Simulation summary

AuBiAsBr in R3m, -1.6% [1-100] uniaxial strain by PBE+D3(BJ) => electronic density of states near the Fermi level (within about 0.2 eV) 0.137 states/eV per atom, strain energy Es 0.887 meV per atom, axial stress under uniaxial loading (tensile positive) -0.518 GPa
HfVTe4, two-dimensional structure by GGA-PBEsol => electronic density of states near the Fermi level (within about 0.2 eV) 0.536 states/eV per atom, spin polarization near EF 53.22 %, largest single-site spin moment (m_max) 1.347 Bohr magnetons
MnFe3B4 in Pm, (001) biaxial strain, ε = -2% by r²SCAN => electronic density of states near the Fermi level (within about 0.2 eV) 0.513 states/eV per atom, spin polarization near EF -31.18 %, largest single-site spin moment (m_max) 2.187 Bohr magnetons
InSb in Immm, (100) biaxial strain, ε = -0.5% by GGA-PBE => electronic density of states near the Fermi level (within about 0.2 eV) 0.417 states/eV per atom, avg. Fermi velocity vF 11.71 10⁵ m/s, strain energy Es 0.469 meV per atom, mean in-plane stress σ∥ (positive = tensile) -0.534 GPa
ScCrC2 in P63/mmc by BLYP => electronic density of states near the Fermi level (within about 0.2 eV) 0.500 states/eV per atom
Cd3Zn3C2Te2 in Cmm2, (001) biaxial strain, ε = +3.6% by GGA-PBEsol (remark: doubtful) => electronic density of states near the Fermi level (within about 0.2 eV) 0.222 states/eV per atom
Zr2WTiSi4 in Pm by DFT-LDA => electronic density of states near the Fermi level (within about 0.2 eV) 0.522 states/eV per atom
MgNiZn in Imma, pressure: 3 GPa by PW91 => electronic density of states near the Fermi level (within about 0.2 eV) 0.425 states/eV per atom
WTa3N4 in P-3m1 by GGA-PBE => electronic density of states near the Fermi level (within about 0.2 eV) 0.239 states/eV per atom
HfTi2Nb2N5 in R-3m by GGA-PBEsol => electronic density of states near the Fermi level (within about 0.2 eV) 0.351 states/eV per atom
SnGe in I-4m2, +1.2% [110] uniaxial strain by GGA-PBE => electronic density of states near the Fermi level (within about 0.2 eV) 0.463 states/eV per atom, avg. Fermi velocity vF 12.04 10⁵ m/s, axial stress under uniaxial loading (tensile positive) 1.244 GPa
Bi2TiAlO6 in P4/mmm by vdW-DF-cx => electronic density of states near the Fermi level (within about 0.2 eV) 0.300 states/eV per atom
AuCdPb8 in C222 by PW91 (remark: doubtful) => electronic density of states near the Fermi level (within about 0.2 eV) 0.460 states/eV per atom
Rb2Zn3GeAs4 in C222, (001) biaxial strain, ε = +2% by GGA-PBEsol (remark: doubtful) => electronic density of states near the Fermi level (within about 0.2 eV) 0.118 states/eV per atom
NbMoRuCo in Pmmm by GGA-PBE => electronic density of states near the Fermi level (within about 0.2 eV) 1.100 states/eV per atom, avg. Fermi velocity vF 4.296 10⁵ m/s
L21 YbAu2In by DFT-LDA => electronic density of states near the Fermi level (within about 0.2 eV) 1.036 states/eV per atom, avg. Fermi velocity vF 3.900 10⁵ m/s
Cd5STe4 in I4/mmm by vdW-DF-C09 => electronic density of states near the Fermi level (within about 0.2 eV) 0.348 states/eV per atom
Ag3BO3 in R32 by GGA-PBEsol (remark: doubtful: the average over energy may be far from the value at the Fermi level itself, and can even change the other way) => electronic density of states near the Fermi level (within about 0.2 eV) 0.240 states/eV per atom
Cu3Au-type Pt3Sn by AM05 => electronic density of states near the Fermi level (within about 0.2 eV) 0.311 states/eV per atom, avg. Fermi velocity vF 2.995 10⁵ m/s
HfNi2Si2 in I4/mmm, +2% strain along the [001] axis, no transverse cell relaxation by r²SCAN => electronic density of states near the Fermi level (within about 0.2 eV) 0.518 states/eV per atom
CuSnO2 in P4mm by rev-vdW-DF2 (remark: doubtful) => electronic density of states near the Fermi level (within about 0.2 eV) 0.407 states/eV per atom, avg. Fermi velocity vF 3.451 10⁵ m/s
TiN in Fm-3m, with the lattice vectors of HfN by PW91 => electronic density of states near the Fermi level (within about 0.2 eV) 0.579 states/eV per atom, avg. Fermi velocity vF 5.511 10⁵ m/s
In2GaSeS3 in P3m1, +3% uniaxial strain along [11-20] by r2SCAN+D3(BJ) => electronic density of states near the Fermi level (within about 0.2 eV) 0.430 states/eV per atom, strain energy Es 1.905 meV per atom, axial stress under uniaxial loading (tensile positive) 0.864 GPa
CuFeOTe in P4/nmm by rev-vdW-DF2 => electronic density of states near the Fermi level (within about 0.2 eV) 0.902 states/eV per atom, spin polarization near EF -59.45 %, largest single-site spin moment (m_max) 3.075 Bohr magnetons
GeSi3C3Sn in P3m1 by GFN1-xTB (tight binding) => electronic density of states near the Fermi level (within about 0.2 eV) 0.105 states/eV per atom, VRH shear modulus G 45.61 GPa, isotropic Young's modulus in the Voigt–Reuss–Hill (VRH) scheme 123.4 GPa, elastic stiffness constant C11 233.5 GPa, elastic stiffness constant C12 75.22 GPa, elastic stiffness constant C13 97.77 GPa
AlCu in Pm-3m by GGA-PBEsol => electronic density of states near the Fermi level (within about 0.2 eV) 0.319 states/eV per atom, avg. Fermi velocity vF 8.907 10⁵ m/s
PtCu5 in Cmmm, +2% [001] uniaxial strain by rev-vdW-DF2 => electronic density of states near the Fermi level (within about 0.2 eV) 0.319 states/eV per atom
WNb2C3 in P-3m1 by GGA-PBEsol => electronic density of states near the Fermi level (within about 0.2 eV) 0.408 states/eV per atom
NaBi2 in Fd-3m by PBE+SOC (remark: doubtful) => electronic density of states near the Fermi level (within about 0.2 eV) 0.529 states/eV per atom
delta-NbN, with the lattice vectors of HfN by rev-vdW-DF2 => electronic density of states near the Fermi level (within about 0.2 eV) 0.542 states/eV per atom
SnCdSeTe in P4/mmm by GGA-PBEsol => electronic density of states near the Fermi level (within about 0.2 eV) 0.230 states/eV per atom, avg. Fermi velocity vF 6.687 10⁵ m/s
AgCu4 in C2/m, (100) biaxial strain, ε = +2% by GGA-PBEsol => electronic density of states near the Fermi level (within about 0.2 eV) 0.302 states/eV per atom, strain energy Es 3.493 meV per atom, mean in-plane stress σ∥ (positive = tensile) 1.762 GPa